Calculations on tetragonal TaCu₃Zn₂ (P4/mmm) with SG4 yield an average DOS within approximately ±0.4 eV of the Fermi level of 0.418 states/eV per atom.